First-principles data

1. Zr3MoCN3 (Amm2, No. 38): DFT-r2SCAN volume 11.8 Å³/atom
2. NbNiCuAl intermetallic (P-6m2, No. 187): vdW-DF3-opt1 volume 13.7 Å³/atom